Simulation summary

Compound & System & Theory & Remark & Surface formation energy (mean of both faces) [J m⁻²] & Total energy relative to the bulk m-phase (P21/c) [meV per cation] & Parent-crystal ΔE vs. bulk monoclinic (P21/c) [meV per cation] & Magnitude of the vacuum-level offset between the two faces [eV] \\
\hline
a free-standing (110) film of 6 cation layers cut from tetragonal (P42/nmc) ZrO2 & indexed on a 3.6 × 3.6 × 5.2 Å cell, in-plane lattice relaxed, with areas as cut, bare & LDA on r2SCAN+rVV10 geometries & not checked against measurements & 1.95 & 590.7 & 54.7 & 0.01 \\